Calculated properties

tetragonal (P42/nmc) HfO2 with Sr on 9.38% of the cation sites and compensating vacancies on 4.69% of the O sites, stress-free, one quasi-random Hf29Sr3O61 cell | r2SCAN+rVV10 (remark: this method missed its lab check; the polar phase is strongly distorted; the tetragonal cell is distorted, and is tetragonal only on average) | energy relative to the polar Pca21 phase -72.8 meV per formula unit
otherwise clean Si(001)-2×1, strained by −3.0% in its plane, reaction SiH2* → SiH* + H* (decomposition of an adsorbed fragment; the group's H moves to a surface Si atom that is two bonds from its site) bridging the two atoms of one dimer (Si and Si), 2.22 nm² cell | HSE06-D3(BJ)//r2SCAN+rVV10 (remark: not checked against measurements) | reaction energy (to the product, at the best site found) 0.13 eV
H-passivated Si(001)-(2×1) with a single As atom in the closest equivalent top-layer position that has no bond to the reaction site, reaction H* + H* → H2(g) (recombinative desorption) at neighbouring atoms of two dimers in one row (Si-H and Si-H), no hydrogen adsorbed on arsenic, 2.36 nm^2 supercell | rev-vdW-DF2//r2SCAN+rVV10 (remark: r2SCAN+rVV10 missed its lab check on barriers) | activation barrier 2.09 eV | reverse barrier (from the adsorbed products) -0.07 eV | overall barrier (largest rise from any state to a later one, desorption included) 2.24 eV
rutile TiO2 with 1 S for O in 8 formula units, stress-free, space group Cm | DD-PBE0 on r2SCAN+rVV10 geometries (remark: not checked against measurements) | calculated band gap 2.44 eV
low-density a-InGaZnO4 model with ρ = 5.53 g·cm⁻³, O atom (bonded to 3 In and 1 Ga at 1.88 to 2.44 Å), defect-free, melt-quenched sample 1 | DFT-r2SCAN (remark: such values missed their lab check; a learned potential made the glass) | quadrupole coupling C_Q of ¹⁷O 3.21 MHz | field-gradient asymmetry η 0.46
the gas-phase ion-pair formation e⁻ + MeSO3H → CH3SO2⁺ + OH⁻ + e⁻, parent molecule: methanesulfonic acid | ωB97M-V//ωB97X-D3(BJ) (remark: not checked against measurements) | thermochemical threshold energy at 0 K 10.79 eV
the reaction CH3* → CH2* + H* on Al-terminated θ-CuAl2(001) precovered with 4.1 CH3 per nm², 1.46 nm² cell | r2SCAN+rVV10//rev-vdW-DF2 (remark: the same calculation in rev-vdW-DF2 missed its lab check on clean surfaces' barriers; the surface itself rearranges) | activation barrier from the adsorbed reactant 1.63 eV | reverse activation barrier from the separately adsorbed products 1.87 eV | energy of the transition state less that on the clean surface, both relative to the gas -0.02 eV
interstitial O at the coincidence interface of Al3Sc(111) with N-terminated WC-type TaN(0001), one solute per 0.87 nm² of interface, lattice-matched at 1:4 surface cells with a 0° twist, mismatch strain of -1.6% and -1.6% taken up by TaN | RPBE (remark: the same calculation in r2SCAN missed its lab check; an idealized interface, with no sites tried inside the TaN; the fracture surfaces are metastable; the conductor would break within itself first) | Rice-Wang change in the work of separation per solute atom (negative if embrittling) (solute on the Al3Sc fracture surface) -0.62 eV
an extra Sr atom in amorphous SiO2, charge 0, mean over cells' lowest sites | DFT-r2SCAN (remark: this method missed its lab check; a learned potential made the glass) | distance from Sr to its nearest atom 2.22 Å
titanium disilicide (Fddd, #70), stoichiometric, a < b < c | RPBE + transition-state theory with r2SCAN vibrations (remark: the same calculation in r2SCAN missed its lab check on diffusion in compounds; leaves out a mechanism that could be faster; a lower path may exist) | Arrhenius activation energy at 300 °C of the net-transport (not tracer) diffusivity of Ti (along b) 4.78 eV | log10 of the net-transport (not tracer) diffusivity of Ti in cm²/s at 100 °C (along b) -62.9 | log10 of the net-transport (not tracer) diffusivity of Ti in cm²/s at 300 °C (along b) -40.3 | log10 of the net-transport (not tracer) diffusivity of Ti in cm²/s at 400 °C (along b) -34.1
amorphous 1:3:2 indium-gallium-zinc oxide, Zn atom (bonded to 4 O; 3.83 Å from the defect) at an O vacancy holding one H (charge +1; as H on metal; the missing O was bonded to 1 In, 1 Ga and 2 Zn; nearest metals Ga at 1.7 Å, Zn at 2.1 Å, Zn at 2.3 Å, In at 2.8 Å and Ga at 3.5 Å) | LAK on r2SCAN geometries (remark: such values missed their lab check; a learned potential made the glass) | quadrupole coupling C_Q of ⁶⁷Zn 25.8 MHz
a regular Si-Si bond near the interface of SiO2 on Si0.75Ge0.25(001) strained to Si, 1.6 Å into the Si0.75Ge0.25 from interface 1, total charge 0, reaction: Si-Si + H2 → Si-H + H-Si | r2SCAN+rVV10 (remark: one path at one site in one model; not checked against measurements) | reverse barrier 1.56 eV
bare TiN(100), (cyclopentadienyl)tris(dimethylamido)hafnium adsorbed, 1.16 nm² cell, gas at 10 Pa | transition-state theory on optB88-vdW//r2SCAN+rVV10 (remark: not checked against measurements; crowded by its periodic images) | log10 of the equilibrium fractional coverage by the intact molecule, ignoring reactions (250 °C) -1.5
amorphous SiO2 surface bearing 4.1 OH per square nanometre, etch step (*O)SiF3 + HF(g) → *OH + SiF4(g) (HF breaking the last Si-O back bond; once the site has reacted with 2 HF), one Si at the site coordinated before the step to F at 1.56, 1.57 and 1.57 Å and O at 1.60 Å, 1.45 nm² simulation cell | r2SCAN+rVV10 (remark: this method missed its lab check on barriers; a lower path may exist; one patch of a glass that a learned potential made; one site of one small amorphous model; the surface is metastable, as it has a lower form) | activation barrier (from the adsorbed state) 1.23 eV | transition-state energy (relative to the separated reactants) 0.68 eV | reverse barrier (from the adsorbed products) 1.11 eV
the reaction SiHOC(CH3)(CHC(CH3)(O))* → SiOC(CH3)(CHC(CH3)(O))* + H* on Si-terminated PtSi(011) (axes b < a < c) | r2SCAN+rVV10//rev-vdW-DF2 (remark: the same calculation in rev-vdW-DF2 missed its lab check) | activation barrier from the adsorbed reactant 0.71 eV
rhombohedral moly disulfide, magnesium in an interstitial position (Mg_i) | DD-RSH-CAM (remark: a lower state may be missing; a further charge may be stable; this method missed its lab check) | highest stable charge 2 e | lowest stable charge 0.00 e